1. NiIn4 (space group Ccce), (110) surface, 8.2 Å film: DFT (PBEsol) surface energy 0.73 J/m2
2. NiAs-type SnCu(10-10) slab, 10.7 Å thick: r2SCAN meta-GGA surface energy 0.86 J/m2
3. intermetallic CoCu(001) slab (space group Pmmn, orthorhombic), 5.0 Å thick: MEAM (force field) surface energy 1.45 J/m2
4. zabuyelite (Li2CO3) (space group C2/c), (001) surface, 5.8 Å film: DFT (PBE) surface energy 0.17 J/m2
5. B2NP (space group R3m), (11-20) surface, 7.3 Å film: DFT (PBE) surface energy 0.48 J/m2
6. crocoite (lead chromate), (001) slab, 6.9 Å thick: PET-MAD-S 1.6 (machine-learned potential) surface energy 0.27 J/m2
7. Cd2ZnS2Se (space group Imm2), (010) surface, 18.2 Å film: PET-OMAD-S (machine-learned potential) surface energy 0.43 J/m2
8. GeSiO4(001) slab (space group P2_1, monoclinic), 14.1 Å thick: DFT (PBEsol) surface energy 1.58 J/m2
9. MgZn2O3 (magnesium zinc oxide) (space group P3m1, trigonal), (11-20) slab, 6.5 Å thick: rigid-ion Morse (force field) surface energy 1.28 J/m2
10. InGaTe2 (indium gallium telluride) (space group R-3m, rhombohedral), (11-20) slab, 4.2 Å thick: r2SCAN meta-GGA (remark: doubtful: it includes the strain energy of another functional's geometry) surface energy 0.08 J/m2
11. iron(110) slab (space group Fm-3m, cubic), 12.0 Å thick: r2SCAN meta-GGA (remark: doubtful: it includes the strain energy of another functional's geometry) surface energy 3.41 J/m2 [experimental value: Fe (δ, Im-3m): mean surface energy 1.91 J/m² (at melting point, in argon, zero creep)]
12. GeSb2Te4 (space group R-3m), (10-11) surface, 7.3 Å film: DFT (PBE) (remark: doubtful: it includes the strain energy of another functional's geometry) surface energy 0.21 J/m2